Task: estimate the r2SCAN result for Mg3Pt2Ge2 [Pbcm].
Answer: 5d-projected electron count per Pt site in the occupied bands 9.2, centre of gravity of the occupied Pt 5d states with respect to the Fermi energy -4.24 eV, 4s-projected electron count per Ge site in the occupied bands 1.6, centre of gravity of the occupied Ge 4s states with respect to the Fermi energy -9.37 eV, 4p-projected electron count per Ge site in the occupied bands 3.6 and centre of gravity of the occupied Ge 4p states with respect to the Fermi energy -3.81 eV

Task: estimate the r²SCAN+rVV10 result for Ag2AlSnTe4 [I-4].
Answer: hydrostatic bulk modulus 43.6 GPa

Q: What does r²SCAN+rVV10 give for VS3 [P21/m]?
A: The V 3d PDOS at E_F (states/eV/V atom) is 0.67 and the S 3p PDOS at E_F (states/eV/S atom) is 0.11.

Q: What does r2SCAN give for CaInF5 [C2/c]?
A: The average partial charge on calcium by Bader partitioning is 1.72 e, the average partial charge on indium by Bader partitioning is 2.22 e and the average partial charge on fluorine by Bader partitioning is -0.79 e.